DFT results

Calculations on Ni2SrTeO6 (R3, rhombohedral) (absolute temperature 600 K) with r2SCAN+U yield a κ_lat (a axis) of 2.7 W/m-K, a lattice thermal conductivity along the b axis of 2.7 W/m-K and a lattice thermal conductivity along the c axis of 2.1 W/m-K.

With r2SCAN+rVV10, we obtain for K4Cu2SbAs (Amm2) (at 300 K) a lattice thermal conductivity κL of 1.1 W/m-K, a monoisotopic lattice thermal conductivity of 1.1 W/m-K, a polycrystalline lattice thermal conductivity (100 nm grain size) of 0.91 W/m-K, a lattice heat diffusivity of 0.82 mm²/s, a ρc_v of 1.36 MJ/(m³ K) and a mode-heat-capacity-weighted average anharmonic linewidth as a percentage of frequency of 3.9.

With r2SCAN+U, we obtain for BiMnO3 (C2/c) (at 600 K) a lattice thermal conductivity κL of 1.6 W/m-K, a monoisotopic lattice thermal conductivity of 1.6 W/m-K, a polycrystalline lattice thermal conductivity (100 nm grain size) of 1.4 W/m-K, a lattice heat diffusivity of 0.50 mm²/s, a ρc_v of 3.15 MJ/(m³ K) and a mode-heat-capacity-weighted average anharmonic linewidth as a percentage of frequency of 8.0.

With r2SCAN, we obtain for Ga(SO4)F (P-1) (at 300 K) a κ_lat (a axis) of 5.5 W/m-K, a lattice thermal conductivity along the b axis of 4.1 W/m-K and a lattice thermal conductivity along the c axis of 4.6 W/m-K.